RPBE//rev-vdW-DF2 gives N2H4 adsorbed on Ir(111) precovered with 2.5 Me-amd per nm² (1.61 nm² cell, Me-amd: N,N'-dimethylacetamidinate) (remark: the same calculation in rev-vdW-DF2 missed its lab check on clean surfaces) an adsorption energy, with more negative values meaning stronger binding of -0.35 eV.
RPBE-D3//r2SCAN+rVV10 predicts that Sc(MeCp)3 adsorbed on α-cristobalite SiO2(101) with 4.9 single silanols per nm² (molecularly adsorbed at 0.61 per nm²) (remark: the same calculation in r2SCAN+rVV10 missed its lab check; partly dissociated, with a bond stretched by over 18%) has an Ead (negative values indicate attraction to the surface) of -1.11 eV.
rev-vdW-DF2 gives MeCp-precovered Rh(111) (1.9 ligands/nm²) with adsorbed CH3CH(CH3)OH (surface cell area 1.57 nm²) (remark: this method missed its lab check on clean surfaces) an adsorption energy, with more negative values meaning stronger binding of -0.70 eV.
rev-vdW-DF2 predicts that TaCl5 adsorbed on bare Ni(111) (coverage 1.20 per nm², intact) (remark: the same calculation in r2SCAN+rVV10 missed its lab check) has an Ead (negative values indicate attraction to the surface) of -2.53 eV.
RPBE//rev-vdW-DF2 gives Si2H6 adsorbed on Co/Si-terminated CoSi(100) precovered with 4.3 PF3 per nm² (1.17 nm² cell) (remark: the same calculation in rev-vdW-DF2 missed its lab check on clean surfaces) an adsorption energy, with more negative values meaning stronger binding of 0.03 eV.
optB88-vdW//rev-vdW-DF2 predicts that Al-terminated Al3Ta(110) with 7.2 Br per nm² preadsorbed plus a further adsorbed Br atom (surface cell area 1.4 nm²) (remark: the same calculation in rev-vdW-DF2 missed its lab check on clean surfaces; the surface itself rearranges; the layer rearranges into a lower form than its reference; the layer has a lower arrangement that the search missed; may include a further rebuilding of the surface) has an adsorption energy, with more negative values meaning stronger binding of -3.00 eV.
r2SCAN+rVV10 predicts that iPrOH adsorbed on bare GaN(10-10) (molecularly adsorbed at 1.01 per nm²) (remark: not checked against measurements; at best metastable, as a reacted form is lower in r2SCAN+rVV10) has an Ead (negative values indicate attraction to the surface) of -1.82 eV.
optB88-vdW//rev-vdW-DF2 predicts that Al-terminated Al3Ti(110) with 8.6 Br per nm² preadsorbed plus a further adsorbed Br atom (surface cell area 1.4 nm²) (remark: the same calculation in rev-vdW-DF2 missed its lab check on clean surfaces; the surface itself rearranges; the layer rearranges into a lower form than its reference; an adsorbed state may be short-lived; the layer has a lower arrangement that the search missed; may include a further rebuilding of the surface) has an adsorption energy, with more negative values meaning stronger binding of -1.58 eV and an E_ads − E_ads(clean surface), positive if weaker of 1.65 eV.
optB88-vdW//rev-vdW-DF2 gives SiH3CH3_ad on the Si termination of tetragonal MoSi2(112) already bearing F adatoms at an areal density of 16.9 nm⁻² (surface cell area 1.24 nm²) (remark: the same calculation in rev-vdW-DF2 missed its lab check on clean surfaces; the surface itself rearranges; the layer has a lower arrangement that the search missed; may include a further rebuilding of the surface) an adsorption energy, with more negative values meaning stronger binding of -0.34 eV and an E_ads − E_ads(clean surface), positive if weaker of 0.04 eV.
HSE06-D3//r2SCAN+rVV10 gives NH2 on amorphous Si3N4 (4.3 F and 4.3 NH per nm²) (molecularly adsorbed at 0.86 per nm²) (remark: not checked against measurements; one small patch, and a learned potential made the glass; the surface is metastable, as it has a lower form; a bond of the surface opens) an Ead (negative values indicate attraction to the surface) of -1.50 eV.
HSE06-D3//r2SCAN+rVV10 predicts that GaMe3 adsorbed on Si(100)-(2×1), with one Br on each dimer atom (molecularly adsorbed at 0.85 per nm²) (remark: not checked against measurements; at best metastable, as a reacted form is lower in r2SCAN+rVV10) has an Ead (negative values indicate attraction to the surface) of -0.47 eV.
r2SCAN+rVV10 gives Zr(NEtMe)4 adsorbed on W(110), with half a layer of O in threefold hollows (2×1) (coverage 0.59 per nm², intact) (remark: not checked against measurements; at best metastable, as a reacted form is lower in r2SCAN+rVV10) an Ead (negative values indicate attraction to the surface) of -2.72 eV.
r2SCAN+rVV10//rev-vdW-DF2 gives Al(iPr-amd)Cl2 adsorbed on Al/Cu-terminated θ-CuAl2(101) (iPr-amd: N,N'-diisopropylacetamidinate) (remark: the same calculation in rev-vdW-DF2 missed its lab check) an adsorption energy, with more negative values meaning stronger binding of -1.35 eV and an E_form (ref. Al(s), CH4(g), NH3(g), HCl(g), H2(g)) of 2.41 eV.
RPBE//rev-vdW-DF2 gives SiH4 adsorbed on Si-terminated IrSi(011) (axes b < a < c) precovered with 8.9 Cl per nm² (1.57 nm² cell) (remark: the same calculation in rev-vdW-DF2 missed its lab check on clean surfaces) an adsorption energy, with more negative values meaning stronger binding of 0.09 eV.
rev-vdW-DF2 gives Ti(N(CH3)2)4 adsorbed on Ti5Si3(0001) with Si/Ti termination (remark: this method missed its lab check) an adsorption energy, with more negative values meaning stronger binding of -3.28 eV and an E_form using solid Ti and CH4, NH3 and H2 gases as references of 2.52 eV.
r2SCAN+rVV10//rev-vdW-DF2 predicts that Ru(Me-amd)2(CO)2 adsorbed on Ru(0001) precovered with 13.2 Al per nm² (1.59 nm² cell, Me-amd: N,N'-dimethylacetamidinate) (remark: the same calculation in rev-vdW-DF2 missed its lab check on clean surfaces; the search may have missed a lower arrangement of the layer) has an adsorption energy, with more negative values meaning stronger binding of -2.31 eV.